DFT results

Crystal; Space group; Case; Functional; Remark; Result; lab value
TaMoS2Se2; P3m1; neutral Se-on-S antisite (next to 3 Ta), 24-atom cell, from the pure elements; optB88-vdW; doubtful: it includes the strain energy of another functional's geometry; formation enthalpy 0.94 eV; -
Hf2Te3S3; Pm; sheet, 3 layers; PBE+D3(BJ); -; "average nearest-neighbor distance ⟨dNN⟩ 2.561 Å; separation of the outermost nuclei along the surface normal 25.36 Å; average interlayer distance d 9.438 Å"; -
Rh4SbAs; R-3m, No. 166; -; PET-OMAD-S (machine-learned potential); -; formation energy per atom -0.36 eV/atom; -
PtHfS2Te2; Pm, No. 6; -; PET-OMAD-S (machine-learned potential); doubtful: it includes the strain energy of another functional's geometry; formation energy per atom -0.73 eV/atom; -
WTaS2Se2; P3m1, No. 156; -; optB88-vdW; doubtful; average DOS within approximately ±0.4 eV of the Fermi level 0.345 states/eV per atom; -
ZnSiN2; P3m1, No. 156; -; HSE06@PBE; -; calculated band-gap energy 2.23 eV; -
wurtzite GaAs; P6_3mc, No. 186; -; HSE06@PBE; -; calculated band-gap energy 1.23 eV; GaAs (phase not stated): band gap = 1.43 eV (low-temperature grown)
LiAlO2; P41212; neutral Al vacancy, 32-atom cell; PBEsol; -; "average outward relaxation of the first-neighbor shell around the defect 0.176 Å; largest displacement of a host atom 0.312 Å"; -
IrNbSi; Pnma, No. 62; (001) surface plane, d_slab = 10.9 Å; PBEsol; -; γ_surf 3.13 J/m^2; -
α-SnO; P4/nmm, No. 129; 2D slab, 2-layer stack; PBE+rVV10L; -; conduction band minimum below the vacuum level 3.57 eV; SnO (P4/nmm): electron affinity = 3.8 eV (printed film about 4 nm thick, UPS)
Si3CGe2; Cm, No. 8; -; PBE; -; "unit-cell parameter a 6.354 Å; b lattice parameter 11.03 Å; c 3.640 Å"; -
ZrHf; P-6m2, No. 187; (11-20) surface plane, d_slab = 7.9 Å; PBE; -; work function 3.12 eV; -
willemite-II Si3N4; -; Ga replacing Si (GaSi), substituted fraction x = 1/12; r2SCAN; -; "total spin moment ms of the cell 0.999 Bohr magnetons; largest on-site spin moment 0.078 Bohr magnetons"; -
Si2CGe; R3m, No. 160; -; r2SCAN; doubtful: it includes the strain energy of another functional's geometry; formation energy per atom 0.39 eV/atom; -
Ga2NP; Pmn21; -; PBEsol; doubtful; Debye characteristic temperature from elastic data 480.8 K; -
W3GeSi5; Fmm2, No. 42; Ga replacing Si (GaSi) (next to 3 Ge, 2 Si and 5 W), substituted fraction x = 1/15; r2SCAN; -; average DOS within approximately ±0.4 eV of the Fermi level 0.160 states/eV per atom; -
LiSr; Pm-3m, No. 221; -; r2SCAN; doubtful: it includes the strain energy of another functional's geometry; mixing enthalpy (reference states: Sr and Li, both in space group Im-3m) 0.170 meV atom⁻¹; -
AlInS3; Cm, No. 8; 2D slab, thickness 1 layer; PBE+D3(BJ); doubtful; ionization potential 6.50 eV; -
Mg6S2Se3Te; P3m1, No. 156; Cl replacing Se (ClSe) (site 1 of 3), substituted fraction x = 1/12; r2SCAN; -; substitution energy E_sub 1.55 eV; -
PtNa2C2; P-3m1, No. 164; neutral vacancy on the Pt sublattice (VPt), 30-atom supercell, referenced to the pure elements; MACE-MPA-0 (machine-learned potential); -; formation enthalpy 2.16 eV; -
Al2GaInO6; R3, No. 146; -; PBEsol; -; formation energy per atom -2.39 eV/atom; -
Hf2TiN3; P2/m; C substituting for N (site 4 of 4), 1 in 12; MACE-MPA-0 (machine-learned potential); -; substitution energy E_sub 1.37 eV; -
GaInSb2; P3m1, No. 156; -; PBEsol; doubtful: the k-mesh, or the interpolation on it, may be too coarse; "second-order elastic constant C44 19.53 GPa; Poisson's ratio (Hill) 0.280; longitudinal sound speed in the polycrystalline material 3.704 km/s; transverse elastic wave velocity in the polycrystal 2.046 km/s; Debye characteristic temperature from elastic data 214.9 K"; -
Bi4Sb2Te9; C2/m, No. 12; 2D slab, thickness 1 layer; PBE+D3(BJ); -; conduction band minimum below the vacuum level 4.28 eV; -